Computed values

Q: What does r2SCAN give for Hf2Co6B (P4/mmm)?
A: The unit cell dimension a is 3.812 angstrom and the c lattice constant is 7.297 angstrom.

Task: estimate the PBEsol result for Ti3Fe2In (P4/mmm).
Answer: volume per atom 14 Å³/atom

Task: estimate the r2SCAN result for In substituting for Si in stannite Cu2HgSiTe4 (I-42m) (1 in 5).
Answer: unit cell dimension a 6.156 angstrom, c lattice constant 11.98 angstrom, average distance from the impurity site to the 4 nearest atoms 2.781 angstrom and change in average atomic volume 1.335 %

Task: estimate the r2SCAN result for MgRh4Zn2Ge (P4/mmm).
Answer: near-Fermi-level density of states (DOS, window half-width ≈ 0.4 eV) 0.312 states/eV per atom

Q: What does SCAN+rVV10 give for a neutral Cd vacancy in Pd5CdP (P4/mmm) (28-atom cell, from the pure elements) (remark: doubtful: it includes the strain energy of another functional's geometry)?
A: The defect formation enthalpy ΔHf is 3.1 eV.

Q: What does r2SCAN give for WRhPt (I4mm)?
A: The unit cell dimension a is 2.771 angstrom, the c lattice constant is 11.68 angstrom, the density ρ is 17.85 g/cm^3, the avg. NN distance rNN is 2.695 angstrom and the smallest interatomic separation is 2.664 angstrom.

Task: estimate the r2SCAN+D3(BJ) result for N substituting for O (site 1 of 2) in Cu4O3 (I41/amd) (8.33% N).
Answer: near-Fermi-level density of states (DOS, window half-width ≈ 0.4 eV) 0.230 states/eV per atom, degree of spin polarisation around EF -36.99 %, net spin magnetic moment per cell 1.001 Bohr magnetons and largest local spin magnetic moment μ_spin 0.575 Bohr magnetons

Q: What does r2SCAN give for a cadmium-for-lutetium substitution in YLu2TaO7 (Cmcm) (1 in 8)?
A: The unit cell dimension a is 7.294 angstrom, the lattice parameter b is 10.40 angstrom, the c lattice constant is 7.422 angstrom, the average distance from the impurity site to the 7 nearest atoms is 2.382 angstrom and the change in average atomic volume is 0.313 %.